Simulation summary

non-crystalline Ga-Zn oxide of metal composition Ga:Zn = 1:1, O atom (bonded to 2 Ga and 1 Zn at 1.84 to 1.98 Å), defect-free, melt-quenched sample 8
functional: r2SCAN
remark: such values missed their lab check; a learned potential made the glass
C_Q(¹⁷O): 5.75 MHz
electric field gradient asymmetry parameter: 0.47